Calculated properties

We ran RPBE on S substituting for Al at the Σ11 (113)[1-10] symmetric tilt grain boundary in L12 Al3Sc (0.9 solutes per nm² of boundary) (remark: not checked against measurements) and found that its segregation energy from the same sort of site in bulk Al3Sc (negative if bound) (most stable site) is -0.86 eV.